Computed values

1. an O vacancy with added NH near the interface of amorphous Al2O3 on amorphous SiO2, 1.2 Å into the amorphous Al2O3 from interface 1: TASK (remark: one site in one model; shallow levels aren't counted; the passivant doesn't stay bonded at the defect; a charge that is stable in HSE06 wasn't tried in r2SCAN) equilibrium trap charge state with E$_F$ at E$_v$ of a-Al$_2$O$_3$ 2 e, stable charge state with the Fermi level at the conduction band minimum of a-Al$_2$O$_3$ 0.00 e